Calculated properties

Calculations on Cl vacancy in K2SrCl4 (I-42d) with the study of a defect in DD-RSH-CAM (on r2SCAN's structures) yield a DD-RSH-CAM depth of the anion-vacancy donor level below the CBM of 1.82 eV, a DD-RSH-CAM acceptor transition level of the defect relative to the valence band maximum of 7.68 eV and a deepest defect level from the nearest band edge (DD-RSH-CAM) of 1.82 eV.